Task: estimate the r²SCAN+U result for Rb2Mn2(SO4)3 langbeinite.
Answer: effective mass of electrons 0.51 m_e

Task: estimate the DFT-r2SCAN result for Fr2MgFe(CN)6 in Fm-3m.
Answer: effective mass of electrons 2.60 m_e

Task: estimate the r²SCAN+rVV10 result for VN3S2Cl2 in P-1.
Answer: effective mass of electrons 9.20 m_e

Task: estimate the DFT-r2SCAN result for NaAuF4 in I4/mcm.
Answer: effective mass of electrons 2.80 m_e

Q: What does DFT-r2SCAN give for SrAg2GeF8 in P2/m?
A: The effective mass of electrons is 0.55 m_e.

Q: What does r²SCAN+rVV10 give for HgTe in P3221?
A: The effective mass of electrons is 0.32 m_e.
Measurements on HgTe (phase not stated) find an electron mass of 0.03 m_e (bulk, approximate value).

Q: What does r²SCAN+rVV10 give for C14H20CuN4O12Zn in P-1?
A: The effective mass of electrons is 7.20 m_e.

Q: What does r²SCAN+rVV10 give for C10H10Cl2Cr2N2O6 in P21/c?
A: The effective mass of electrons is 5.20 m_e.